Simulation summary

Calculations on gaseous [LiBr]2 with PBE0-D3(BJ) yield a Li-Br bond length (central atom to ligand) of 2.346 Å, an intrinsic atomic orbital charge on the central Li of 0.80 e, a QTAIM charge on the central Li of 0.90 e and an internuclear distance between the central atoms of 2.657 Å.